Relaxed structures from a DFT study of interstitial O near the interface of amorphous Al2O3 on amorphous InGa3Zn2O8

They can include metastable forms and reference structures, such as a clean host or a free molecule. Learned potentials proposed many of the starting structures, and made any amorphous part.

A periodic cell (Al104Ga60In20O317Zn40, charge -1, net moment 1 μB), relaxed in HSE06:
541
Lattice="11 11 0 -11 11 0 0 0 25.3497" pbc="T T T"
Ga -2.631 3.926 0.218
O -3.133 9.357 0.229
O 7.863 9.352 0.227
Ga -2.639 14.93 0.223
O 0.283 9.903 0.279
O 0.273 20.898 0.268
In 2.523 3.899 0.403
In 2.521 14.897 0.393
O -5.372 7.189 0.736
O 5.612 7.188 0.715
Zn -3.454 11.303 0.69
Zn 7.534 11.295 0.683
Zn -7.421 11.696 0.672
Zn 3.596 11.684 0.671
Ga -1.413 9.079 0.926
Ga -5.464 16.235 0.947
Ga 5.538 16.231 0.928
Ga -1.419 20.077 0.929
Ga 3.439 7.334 0.983
Ga 3.42 18.33 0.976
O -2.045 5.477 1.14
O 3.682 5.465 1.12
O -2.06 16.489 1.135
O 3.682 16.466 1.107
In -0.019 6.183 1.243
O 1.513 7.715 1.18
O -5.218 14.18 1.202
O 5.787 14.173 1.186
In -0.033 17.188 1.225
O 1.501 18.716 1.171
O -2.022 2.846 1.593
O -2.027 13.856 1.602
O 0.339 0.987 1.728
Zn -0.07 2.876 1.658
O -7.719 10.133 1.738
O 3.291 10.124 1.74
O 0.344 12 1.74
O -8.035 13.314 1.679
O 2.977 13.311 1.662
Zn -0.078 13.885 1.663
Zn -9.561 9.709 1.876
Zn 1.448 9.699 1.885
O -2.009 10.54 2.134
O 8.986 10.534 2.139
O -4.713 11.346 2.174
O 6.286 11.338 2.179
O 0.745 4.474 2.349
O -1.117 7.791 2.327
O 0.737 15.492 2.334
O -1.118 18.793 2.335
Ga -4.948 13.085 2.614
Ga 6.056 13.084 2.599
O -7.069 7.828 2.729
O 3.937 7.824 2.746
O -4.999 5.497 2.759
Zn -2.686 6.406 2.765
O -5.007 16.51 2.778
Zn -2.692 17.401 2.771
O -3.742 8.001 3.083
O 7.256 7.997 3.1
Ga -0.707 11.382 3.136
Ga 10.293 11.38 3.134
Ga -5.379 7.282 3.248
Zn -2.313 3.654 3.278
Ga 5.619 7.288 3.301
Zn -2.32 14.645 3.297
Ga -7.143 9.888 3.446
Ga 2.84 13.021 3.442
Ga 3.862 9.879 3.45
In -3.703 10.007 3.453
In 7.298 10.004 3.469
Ga -8.164 13.024 3.463
O 0.386 9.841 3.588
O 0.39 20.846 3.59
O 4.67 13.529 3.845
O 0.98 6.733 3.876
Ga -0.264 8.076 3.95
O -3.716 13.406 3.949
O 7.289 13.413 3.933
O -6.334 13.527 3.866
Zn -6.205 15.562 3.908
Zn 4.8 15.562 3.892
O 0.983 17.746 3.891
Ga -0.262 19.086 3.957
Ga 1.284 4.824 4.08
O -8.129 11.361 4.133
O 2.879 11.362 4.124
Ga 1.28 15.837 4.061
O -0.98 1.834 4.281
O -2.3 5.226 4.292
Zn 2.83 7.139 4.306
O -0.989 12.831 4.287
O -2.306 16.226 4.299
Zn 2.844 18.142 4.293
O -5.568 9.789 4.373
O 5.432 9.765 4.384
O 1.771 13.965 4.548
O 1.778 2.959 4.59
O 3.127 16.208 4.635
O 3.124 5.208 4.661
O -2.375 10.662 4.938
O 8.652 10.659 4.941
O -8.014 8.926 5.006
O 2.974 8.926 5.013
O -5.848 7.226 5.087
O 5.134 7.224 5.127
Zn -9.382 10.331 5.122
Zn 1.617 10.347 5.112
Ga -2.679 12.503 5.238
Ga 8.326 12.501 5.213
Ga 5.513 13.433 5.546
O -0.953 8.001 5.614
Ga -5.506 13.44 5.577
O -5.082 15.246 5.61
O 5.931 15.242 5.597
O -0.901 19.045 5.648
O 0.549 4.708 5.819
O 0.554 15.714 5.806
Zn -0.29 2.93 5.872
Ga -6.34 8.863 5.936
Zn -0.286 13.93 5.859
Ga 4.63 8.855 5.964
O 6.672 12.14 6.126
In -3.174 4.977 6.199
O -4.326 12.177 6.181
In -3.18 15.981 6.214
Zn 4.825 5.859 6.39
Zn 4.845 16.871 6.361
O -2.232 2.854 6.483
In 2.462 3.858 6.532
O -2.222 13.873 6.489
In 2.474 14.844 6.476
Zn -0.221 6.34 6.606
Zn -0.202 17.345 6.595
In -1.878 9.537 6.678
In 9.136 9.564 6.707
O 0.624 10.295 6.702
O 4.074 13.419 6.714
O 0.658 21.304 6.738
O -6.93 13.428 6.764
O -6.408 10.441 6.991
O 4.57 10.434 6.995
O -3.892 9.148 7.241
O 7.126 9.157 7.222
Ga -4.636 10.81 7.434
Ga 6.339 10.799 7.407
O 1.001 13.49 7.411
O -1.799 16.789 7.433
O 0.963 2.51 7.467
O -1.787 5.705 7.454
O 1.375 7.067 7.466
O -4.664 6.006 7.611
O -4.663 17.015 7.607
O 1.344 18.067 7.555
O 3.661 5.089 7.724
O -6.746 8.034 7.704
O 3.673 16.063 7.669
O 4.258 8.045 7.773
Ga 0.895 8.756 7.782
Zn 1.51 11.613 7.78
Zn -9.484 11.658 7.773
Ga 0.896 19.773 7.835
O -2.135 11.25 7.992
O 8.86 11.264 8.07
O -0.86 8.811 8.425
Ga 4.458 12.906 8.428
Ga -6.514 12.877 8.471
In -2.937 13.234 8.488
In 8.049 13.223 8.463
O -0.854 19.919 8.509
Ga -7.116 9.756 8.632
Zn 2.97 17.694 8.638
Zn 2.931 6.717 8.685
Ga 3.892 9.772 8.679
O 6.142 12.169 8.699
In -4.808 7.791 8.767
In 6.224 7.798 8.767
O -4.852 12.105 8.786
O 2.07 9.492 8.942
O -7.842 11.71 8.879
O 3.175 11.719 8.88
Ga -5.528 15.815 8.909
Ga 5.447 15.813 8.894
O -3.873 3.995 9.04
O -8.902 9.445 9.003
O -3.847 15.013 9.015
Zn -2.198 5.153 9.241
Ga 0.405 13.799 9.173
Zn -2.16 16.196 9.209
Ga 0.376 2.763 9.256
O -1.288 14.34 9.445
O -1.359 3.219 9.516
O -5.549 9.622 9.643
O 5.546 9.697 9.595
O 0.314 11.9 9.616
O -6.496 14.287 9.638
O 4.495 14.283 9.636
O 0.277 0.876 9.685
Ga -1.363 10.987 9.683
O 1.644 3.963 9.843
Ga 9.616 10.944 9.771
O 1.657 14.992 9.807
O -6.19 6.274 9.876
O 4.962 6.283 9.933
O -3.178 7.217 9.938
Ga -1.467 7.899 9.902
O -3.137 18.254 9.932
Ga -1.446 18.939 9.95
O -0.799 6.255 10.268
O -0.775 17.301 10.314
Zn -9.043 11.043 10.373
Zn 1.958 11.046 10.375
O -2.61 12.193 10.406
Zn 6.303 11.25 10.57
O 8.228 12.008 10.553
O 2.352 6.902 10.671
Zn -4.761 11.104 10.718
Ga 3.115 3.325 10.834
Ga 3.086 14.323 10.809
O 2.33 17.929 10.803
O -1.283 9.521 10.872
O -1.203 20.504 11.015
In 0.848 5.466 11.147
In 0.837 16.444 11.194
O 3.095 9.832 11.319
O -8.015 9.856 11.445
O -8.61 12.77 11.531
O 2.426 12.757 11.523
In -1.823 13.682 11.619
In -1.897 2.606 11.655
Zn -3.352 6.31 11.729
Ga 4.401 6.384 11.703
Zn -3.191 17.342 11.742
Ga 4.165 17.399 11.66
O -0.049 3.528 11.953
O 3.57 4.66 12.028
Ga 2.304 8.334 11.955
O 0.011 14.616 11.97
O 3.463 15.644 12.045
O -2.826 4.487 12.142
O 5.334 12.051 12.062
O -5.801 12.177 12.069
Ga 2.204 19.372 12.059
O -3.47 10.696 12.162
O -2.769 15.505 12.151
O -5.152 6.857 12.33
O 6.065 6.941 12.364
Ga -2.055 9.557 12.586
Zn -7.361 11.243 12.62
Zn 3.703 11.17 12.56
O -0.742 1.105 12.844
Ga 1.035 1.581 12.826
O -0.708 12.215 12.823
Ga 1.091 12.563 12.84
O -2.796 7.905 12.913
Ga -1.177 20.129 12.875
O 3.596 7.473 13.013
O 0.838 8.347 12.997
O -2.534 18.883 12.958
O 3.437 18.486 13.12
O 0.595 19.349 13.054
O 0.692 5.608 13.229
O 0.64 16.673 13.313
Ga -4.823 12.923 13.391
Ga 6.169 12.882 13.429
Ga -4.557 8.166 13.494
Ga 6.692 8.251 13.532
O 1.996 11.102 13.53
O -9.079 11.113 13.571
O 8.012 13.148 13.623
O -2.985 13.192 13.632
Al 0.037 4.064 13.653
O -5.003 14.731 13.688
O 5.965 14.688 13.687
Al 0.066 15.079 13.7
Al -3.2 4.102 13.829
Zn 4.122 4.19 13.778
O -4.727 9.964 13.839
O 6.522 10.046 13.798
Al -3.167 15.123 13.837
Zn 4.105 15.193 13.778
O 1.257 2.875 14.084
O 1.288 13.873 14.083
Al 0.76 7.07 14.154
O -1.418 10.114 14.223
Al 0.678 18.065 14.329
O 9.694 10.048 14.46
Ga -1.608 12.041 14.547
O -1.459 4.08 14.586
Ga 9.426 11.966 14.598
O -1.444 15.063 14.602
O -3.54 5.605 14.793
Al 3.733 7.488 14.836
O -3.493 16.627 14.81
Al -7.321 7.492 14.942
O 4.212 5.708 15.063
O -0.701 7.247 15.103
O -5.268 7.591 15.141
O 5.773 7.619 15.102
O -7.658 9.319 15.148
O 3.318 9.281 15.113
Al 1.947 10.444 15.145
O -5.512 12.401 15.104
O 5.5 12.374 15.126
O 4.172 16.696 15.086
Al -9.006 10.499 15.193
O 2.078 6.763 15.255
Al -4.598 10.874 15.332
Al 6.452 10.851 15.334
O 2.038 17.774 15.355
O -0.7 18.305 15.362
O 3.285 3.443 15.506
Al -1.075 8.968 15.522
O 3.286 14.419 15.523
Al -5.113 16.796 15.637
Al -5.144 5.783 15.668
Al -2.206 6.471 15.67
Al -2.26 17.526 15.788
O -0.465 1.925 15.888
Al 1.448 2.53 15.856
Al 2.545 5.134 15.9
O -2.982 11.39 15.869
O 8.047 11.396 15.912
O -0.483 12.917 15.877
Al 1.444 13.504 15.855
Al 2.535 16.104 15.921
O -2.671 8.219 16.039
O 0.541 9.665 16.013
Al -1.061 20.02 15.967
O 8.257 8.257 16.122
O 2.238 11.931 16.053
O -8.703 11.983 16.076
O 0.845 15.27 16.134
O 0.668 20.678 16.072
O 0.85 4.282 16.157
Al -6.21 13.724 16.175
Al 4.788 13.701 16.19
Al -1.118 3.603 16.395
Al -1.124 14.592 16.397
O -5.252 9.8 16.543
O 5.708 9.82 16.527
O -5.153 15.133 16.498
O 5.837 15.124 16.516
Al -4.333 8.233 16.721
Al 6.569 8.232 16.748
Al 4.04 9.365 16.743
Al -6.921 9.368 16.776
O -2.843 2.891 16.941
O -1.961 5.208 16.915
O -1.969 16.188 16.95
O -6.972 7.65 17.007
O 4.106 7.655 17.024
O -2.844 13.872 16.952
O -4.263 6.393 17.182
O -4.254 17.387 17.176
Al -3.617 4.431 17.36
Al -3.627 15.408 17.37
Al -2.954 12.205 17.457
Al 8.034 12.236 17.478
O 2.693 5.316 17.639
O 2.851 10.172 17.634
O -8.076 10.216 17.674
O 4.346 12.916 17.665
O -6.623 12.957 17.669
O 2.677 16.297 17.658
O 1.603 2.541 17.833
Al 1.064 9.602 17.788
O 1.597 13.528 17.815
Al 1.172 20.634 17.799
Al -8.256 12.046 17.938
Al 2.702 11.994 17.931
O -0.755 20.127 18.126
O -0.639 3.476 18.235
Al 1.236 4.362 18.246
Al 2.933 6.991 18.159
O 1.465 7.938 18.206
O -0.63 14.469 18.236
Al 2.897 17.974 18.168
O -4.386 11.625 18.326
O 6.607 11.632 18.33
Al 1.224 15.337 18.26
O 1.451 18.971 18.258
O -4.055 8.556 18.45
O -0.67 9.118 18.369
O 6.886 8.546 18.475
O -1.578 11.819 18.5
O 9.43 11.836 18.492
Al -0.006 1.827 18.58
O 0.186 5.745 18.618
O -10.055 11.211 18.621
O 0.946 11.217 18.621
Al -0.013 12.81 18.58
O 0.183 16.745 18.596
Al -3.668 6.849 18.93
Al -3.685 17.848 18.931
Al -1.455 5.066 18.99
Al -0.176 7.452 19.008
Al -1.467 16.067 18.965
Al -0.19 18.445 18.969
O -3.416 4.778 19.084
O -1.937 6.854 19.13
O -3.423 15.784 19.089
O -1.943 17.875 19.093
Al 5.191 12.547 19.213
Al -5.784 12.563 19.212
Al -4.535 10.077 19.375
Al 6.447 10.08 19.396
Al -1.467 10.279 19.423
Al 9.538 10.272 19.351
O -6.182 9.359 19.654
O 4.788 9.372 19.655
O -7.516 11.942 19.676
O 3.466 11.91 19.678
O 3.542 6.823 19.79
O 3.532 17.822 19.787
O 1.949 4.266 20.047
O 1.938 15.26 20.05
O 6.038 6.448 20.097
O -4.963 6.453 20.081
O -4.958 13.917 20.134
O 6.015 13.925 20.123
O 8.042 10.08 20.22
O 0.543 1.897 20.291
O -2.982 10.079 20.255
O 0.538 12.904 20.289
Al -9.941 11.151 20.497
Al 1.041 11.159 20.512
Al -4.779 15.706 20.523
Al 6.218 15.712 20.51
Al -6.015 7.837 20.643
Al 4.982 7.843 20.631
O -8.815 9.747 20.601
O 2.14 9.735 20.613
O -5.204 11.473 20.623
O 5.814 11.479 20.624
O -1.138 4.693 20.71
O 0.27 7.477 20.724
Al 3.814 10.444 20.687
Al -7.136 10.476 20.676
O -1.152 15.715 20.689
O 0.255 18.502 20.687
Al 3.015 5.496 20.8
Al 3.004 16.494 20.796
O -0.491 21.332 20.79
O -0.528 10.409 20.868
Al 1.401 3.057 21.226
Al 1.391 14.055 21.235
O 4.443 4.601 21.382
O 4.44 15.62 21.385
Al -4.352 12.825 21.479
Al 6.643 12.841 21.463
Al 0.122 16.827 21.533
Al 1.807 19.146 21.532
Al 0.144 5.809 21.559
Al 1.8 8.142 21.553
O -4.682 8.571 21.645
O 6.325 8.602 21.603
O 1.908 6.25 21.943
O -7.33 8.205 21.89
O 3.672 8.234 21.886
Al -3.32 9.56 21.913
Al 7.691 9.574 21.883
O 1.879 17.254 21.918
O -3.748 4.888 22.028
O -2.677 13.349 21.979
O 8.317 13.351 21.97
O -3.743 15.881 22.035
Al -2.059 15.216 22.15
Al -2.07 4.212 22.151
O -8.233 13.443 22.243
O -9.91 11.383 22.293
O 1.103 11.404 22.311
O 2.767 13.465 22.25
O 0.535 4.002 22.402
O 0.498 14.996 22.393
O -7.001 10.932 22.485
O 3.996 10.941 22.479
Al -0.295 10.191 22.638
Al -0.298 21.17 22.598
O -1.83 9.056 22.746
Al -6.792 14.389 22.651
Al 4.213 14.403 22.65
O -1.827 20.054 22.719
O -1.121 6.023 22.8
O -5.301 13.457 22.844
O 5.701 13.463 22.837
O -1.131 17.034 22.782
O -3.817 11.097 22.861
O 7.194 11.091 22.854
Al -8.437 11.824 23.039
O 0.889 19.817 23.038
O 0.891 8.828 23.057
Al 2.574 11.844 23.05
Al -4.355 5.779 23.441
O 5.075 6.407 23.429
Al -4.36 16.773 23.441
O -5.924 6.404 23.465
Al -6.706 7.929 23.482
Al 4.287 7.927 23.478
Al -5.544 10.813 23.526
Al 5.462 10.808 23.504
Al -2.486 12.361 23.463
Al 8.512 12.356 23.451
Al -1.679 18.475 23.547
Al -1.669 7.471 23.557
O -1.682 3.758 23.933
O -0.985 11.487 23.9
O 10.014 11.477 23.871
O -1.686 14.772 23.942
O -3.343 7.111 24.04
O -3.351 18.112 24.03
Al 0.082 3.98 24.062
O 5.459 9.153 24.142
Al 0.079 14.982 24.062
O -5.543 9.156 24.161
O -6.9 14.487 24.413
O 4.108 14.489 24.412
O 2.963 8.032 24.639
O 2.959 19.036 24.634
O -8.854 11.568 24.694
O 2.156 11.58 24.705
O -4.302 4.587 24.822
Al 1.129 8.393 24.789
Al -5.243 13.595 24.765
Al 5.763 13.588 24.755
O -4.314 15.588 24.829
Al 1.122 19.393 24.776
O -5.84 11.871 24.9
O 5.17 11.862 24.887
O -3.426 12.913 24.866
O 7.577 12.905 24.858
O 0.966 5.152 25.018
O -0.659 7.708 25.001
O 0.968 16.161 25.004
O -0.669 18.709 24.991
O 0.551 2.602 25.065
Al -4.347 8.192 25.062
Al 6.647 8.192 25.053
O 0.556 13.611 25.071
Al 0.432 0.758 25.21
Al 0.444 11.766 25.227
